compound	symmetry	case	method	remark	result
indium gallium oxide (amorphous, 1 In per 5 Ga)	-	O atom (neighbours Ga at 1.84 Å (which has 4 O), In at 2.10 Å (6 O), In at 2.17 Å (5 O)), defect-free quenched configuration #5, spectral broadening 1 eV, measured ZnO peak used as the energy calibration standard	r2SCAN with half a core hole	such values missed their lab check; a learned potential made the glass	onset energy of the oxygen K-edge NEXAFS spectrum at the 0.25 Mb level 531.68 eV; spectral centroid Ec of the oxygen K-edge absorption in the range 528 to 548 eV 538.87 eV; X-ray absorption peak energy Ep (O K edge, 1st of 4 peaks) 533.3 eV; O K-edge absorption peak energy (2nd of 4 peaks) 535.4 eV; energy of the 3rd of 4 peaks in the O K-edge XAS spectrum 539.1 eV; energy position of peak 4 of 4 in the O K-edge X-ray absorption near-edge structure 543.8 eV
0°-aligned MgCl2-on-PtS2 heterobilayer in the AbC AbC registry	-	atomic planes listed from the bottom, A/B/C for anions, layers strained to share one in-plane unit cell	rev-vdW-DF2	not checked against measurements	vertical distance between the nearest atomic planes of adjacent layers 3.041 Å; electrostatic potential jump from the vacuum below to the vacuum above 230.8 mV; interlayer shear frequency ωS in the rigid-layer model 19.9 cm-1; rigid-layer breathing mode frequency 35.5 cm-1
molybdenum disilicide	I4/mmm	freestanding nanowire (growth direction [100], diameter 2.04 nm), 78 atoms per unit cell, composition Mo26Si52	RPBE on rescaled r2SCAN geometries	this method missed its lab check on elements' work functions	work function 4.39 eV
cubic yttrium oxide	Ia-3	Al_{Y}-Zr_{Y}, charge 0, spin 1/2, on the Y site with 6 O at a mean 2.28 Å and the Y site with 6 O at a mean 2.28 Å, about C1 symmetry, nucleus: Y with 6 O at 2.26 to 2.34 Å, 3.85 Å from the atom with the most spin	DFT-HSE06	hardly checked against measurements for such a metal; the orbital term is left out, and may be large; the isotropic part lacks core polarization	yttrium-89 principal hyperfine coupling closest to zero -19.2 MHz; ⁸⁹Y HFC principal value (middle in magnitude) -19.3 MHz; largest-magnitude principal value of the ⁸⁹Y hyperfine tensor -22.2 MHz